Computed values

According to HSE, lead substituting for gallium in wurtzite GaN (charge 0, spin 1/2, about C3v symmetry, nucleus: Ga with 4 N at 1.95 to 1.96 Å, 2.92 Å from the atom with the most spin) (remark: the isotropic part lacks core polarization) has a smallest-magnitude principal value of the ⁶⁹Ga hyperfine tensor of -6.20 MHz, a ⁶⁹Ga A-tensor eigenvalue of intermediate magnitude of -7.63 MHz and a principal value of A(⁶⁹Ga) with the greatest magnitude of -7.63 MHz.
At the HSE level, a silicon–oxygen defect pair (Si(Ga)–O(As)) in zinc blende GaAs (F-43m) (charge +1, spin 1/2, about C1 symmetry, nucleus: Ga with 3 As at 2.40 to 2.42 Å, 4.14 Å from the atom with the most spin) (remark: this charge is never the stable one; the isotropic part lacks core polarization) shows a smallest-magnitude principal value of the ⁶⁹Ga hyperfine tensor of 22.5 MHz, a ⁶⁹Ga A-tensor eigenvalue of intermediate magnitude of 23.4 MHz and a principal value of A(⁶⁹Ga) with the greatest magnitude of 68.1 MHz.
At the HSE level, Zn on Ga's site next to interstitial H in zinc-blende GaP (F-43m) (charge -1, spin 1/2, about Cs symmetry, nucleus: Ga with 4 P at 2.34 to 2.37 Å and 1 H at 2.54 Å, 3.85 Å from the atom with the most spin, mean of 2 alike) (remark: this charge is never the stable one; the isotropic part lacks core polarization) shows a smallest-magnitude principal value of the ⁶⁹Ga hyperfine tensor of 191 MHz, a ⁶⁹Ga A-tensor eigenvalue of intermediate magnitude of 191 MHz and a principal value of A(⁶⁹Ga) with the greatest magnitude of 203 MHz.
At the HSE level, platinum substituting for gallium in beta-Ga2O3 (C2/m) (charge 0, spin 1/2, on the Ga site with 6 O at a mean 2.00 Å, about C1 symmetry, nucleus: Ga with 6 O at 1.89 to 2.11 Å, 3.1 Å from the atom with the most spin) (remark: the isotropic part lacks core polarization) shows a smallest-magnitude principal value of the ⁶⁹Ga hyperfine tensor of -21.6 MHz, a ⁶⁹Ga A-tensor eigenvalue of intermediate magnitude of -23.0 MHz and a principal value of A(⁶⁹Ga) with the greatest magnitude of -23.8 MHz.